Calculated properties

substitutional F on the O site in amorphous In-Zn-O (In:Zn = 1:1), Fermi level at the conduction band minimum, against ½F2 and ½O2 | DD-PBE0 (remark: a learned potential made the glass; not checked against measurements; the sites that gave a value needn't be typical; some sites trap no further electrons; some of its traps are shallow in r2SCAN, and may ionise in a larger cell) | standard deviation of the formation energy over sites, charge state -1 1.16 eV
wurtzite CoO(0001) with 5.7 bridging OH per nm² (a model of cobalt's native oxide), tetrakis(dimethylamido)hafnium adsorbed on a full inhibitor layer of aniline (bound by aniline + OH* → C6H6N* + H2O; 3.6 per nm²), less one molecule per cell,, 1.40 nm² cell | transition-state theory on rev-vdW-DF2//r2SCAN+rVV10 (remark: not checked against measurements; this method nearly closes the oxide's gap; with estimated vibrations) | Arrhenius Ea for molecular desorption at 250 °C 0.77 eV | base-10 logarithm of the rate constant for desorption of the intact molecule in s⁻¹ at 150 °C 9.9 | base-10 logarithm of the rate constant for desorption of the intact molecule in s⁻¹ at 250 °C 11.7 | base-10 logarithm of the rate constant for desorption of the intact molecule in s⁻¹ at 350 °C 12.9
otherwise H-covered 4H-SiC(11-20), reaction PH3(g) → PH2* + H* (dissociative adsorption; PH2 goes to the Si atom and H to the C atom) at two bonded surface atoms (bare Si and bare C), 1.07 nm² cell | RPBE//r2SCAN+rVV10 (remark: not checked against measurements) | ΔE_ads before reaction (negative if bound) -0.23 eV | energy of reaction, from isolated reactants to product -2.26 eV
H interstitial near the amorphous Al2O3/amorphous InGaZnO4 interface, 2.2 Å into the amorphous InGaZnO4 from interface 2, bonded to 1 O at charge +1, bonded to 1 In at charge -1 | HSE06 hybrid DFT (remark: one site in one model) | net spin polarization N↑ − N↓ in charge state -1 0.00 μB | shortest bond distance from the H atom, to a neighbouring In, charge state -1 1.786 Å | atomic charge of H in the intrinsic atomic orbital basis, charge state -1 -0.22 e